Calculated properties

Q: What does DFT-PBEsol give for OsW2V2 (space group I4/mmm, #139)?
A: The theoretical density is 15.46 g/cm³, the E_hull (compound itself excluded from the hull) is 39 meV atom⁻¹ and the N(EF) is 0.65 per eV per atom.